DFT results

## N on O's site near the interface of amorphous SiO2 on amorphous InGaZnO4, 6.5 Å into the amorphous InGaZnO4 from interface 1
HSE06 hybrid DFT results
remark: one site in one model; a metastable level; the glass itself may hold the carrier; includes a wider rearrangement of the stack; its depth differs with its charge; this method missed its lab check
transition level above valence band of amorphous InGaZnO4 (+2/+1): 2.46 eV
transition level above valence band of amorphous InGaZnO4 (+1/0): 2.07 eV

## N_O + F near the interface of amorphous Al2O3 on amorphous InGaZnO4, 2.5 Å into the a-InGaZnO4 from interface 1
r2SCAN meta-GGA results
remark: one site in one model; one charge is only metastable; the glass itself may hold the carrier; includes a wider rearrangement of the stack; an unsure charge correction; the same calculation in HSE06 missed its lab check
transition level above valence band of amorphous InGaZnO4 (+4/+3): 1.55 eV

## Cu_Ga + H near the interface of amorphous HfO2 on amorphous InGaZnO4, 3.1 Å into the a-InGaZnO4 from interface 1
HSE06 hybrid DFT results
remark: one site in one model; the glass itself may hold the carrier; not checked against measurements
transition level above valence band of amorphous InGaZnO4 (+1/0): 0.88 eV